First-principles data

Cs8N2BrCl (space group F-43m); DFT (PBEsol) (remark: doubtful: the cell and its end members may not have kept one structure); enthalpy of mixing ΔH_mix from the P-43m end members Cs4NBr and Cs4NCl 1.599 meV per atom